Computed values

When I-copper tungsten selenide is calculated with r2SCAN, the compression modulus is 21 GPa.

When BaInO [#47] is calculated with r2SCAN, the formation energy per atom is -1.80 eV per atom.

When MnNiSn (311) [#216] is calculated with r2SCAN, the surface energy γ is 1.38 J m-2.

We ran strained cells' stresses (r2SCAN+rVV10) on Cs2Pd3PtSe6 [#166] (temperature: 300, carriers: electrons, doping: 19) and found that its longitudinal modulus used as AMSET input is 51 GPa.

When LiNiAsO4 [#91] is calculated with r2SCAN+U, the maximum on-site magnetic moment is 1.70 Bohr magnetons, the saturation magnetisation μ_0M_s is 0.00 T and the energy of the lowest non-ferromagnetic order relative to the ferromagnetic state is -4 meV per magnetic atom.

We ran r2SCAN on sulvanite-type copper tantalum telluride and found that its formation energy per atom is -0.33 eV per atom.

Measurements on BaMoO4 (I41/a) find a density of 4.87 g/cm³ (scheelite, X-ray density, X-ray diffraction). We ran r2SCAN+U on scheelite-type barium molybdate and found that its D_calc is 4.91 g/cm^3 and its energy above the lowest-energy combination of other phases is -113 meV/atom.

We ran r2SCAN+U, for one domain at 0 K on Bi2FeGaO6 [#7] and found that its abs(d_33) is 131.8 pC/N.

When MgZn3GaAsSe4 (11-20) [#160] is calculated with r2SCAN, the ionization potential is 5.71 eV.

We ran r2SCAN+rVV10 on trifluorosulfonium tetrafluoroborate [#197] and found that its D_calc is 1.30 g/cm^3, its energy above the lowest-energy combination of other phases is 33 meV/atom and its E_coh is 4.05 eV per atom.

When Cs2Cd2InAlTe6 [C2/c] is calculated with HSE06, the formation energy per atom is -0.82 eV per atom.

When Y3Ge6N11 [#100] is calculated with r2SCANh, the theoretical electronic band gap is 3.99 eV.

When GeTc2O6 [#162] is calculated with r2SCAN, the formation energy per atom is -1.66 eV per atom.

We ran r2SCAN+rVV10 on Cs2NaInSb2 [#72] and found that its atomic volume is 38.5 Å³/atom.

When MgAl2SiP4 (010) [#26] is calculated with r2SCAN+rVV10 (remark: may be polar), the surface energy γ is 1.21 J m-2.

We ran PBEsol on CaMg2Si4As6 [#149] and found that its atomic volume is 22.0 Å³/atom.

We ran strained cells' levels (r2SCAN, without spin-orbit coupling) on Ag3Au3Ge4Si6P12 [#160] (temperature: 900, bands: hse06, carriers: holes, doping: 19) and found that its valence-band deformation potential is 2.7 eV.

We ran HSE06 on HgGa2S2 [P-3m1] and found that its theoretical smallest direct band-gap energy E_g,dir is 1.42 eV.

We ran r2SCAN on Fe8Co7Cu (210) [#221] and found that its surface energy γ is 2.75 J m-2.

We ran r2SCAN on LiBeSiAsSe2 [#20] and found that its compression modulus is 54 GPa.

We ran G0W0 with spin-orbit coupling on Si3Te5S [#14] and found that its theoretical electronic band gap is 2.17 eV.

We ran r2SCANh on ordered CsCd0.5Zn0.5AuTe2 [#21] and found that its net magnetic moment μ is 0.00 μ_B/atom.

We ran r2SCAN+U on MgNiB8O14 [#38] and found that its net magnetic moment μ is 0.00 μ_B/atom.

We ran HSE06 on BaMgPt2O6 [#12] and found that its theoretical electronic band gap is 3.87 eV.